DFT results

## CuCoF₆ in #12
HSE06 results
bandgap calculated with the HSE06 hybrid functional: 3.06 eV

## NiTeO₄ in #30
a study of an altermagnet's splitting in HSE06 (with r2SCAN+U's k-mesh correction) results
HSE06-calculated average altermagnetic (AM) splitting of opposite-spin bands: 0.031 eV

## LuNi₂Tl in #225
r²SCAN results
enthalpy of formation: -0.20 eV atom⁻¹

## MoSi₂N₄ in #194
HSE06 results
computed smallest direct gap: 2.59 eV